Calculated properties

N12 run on AuAg2Sn in P4/mmm, tetragonal finished: formation enthalpy = -0.11 eV per atom
LDA run on RbIrS2 in P-3m1 finished: formation enthalpy = -0.93 eV per atom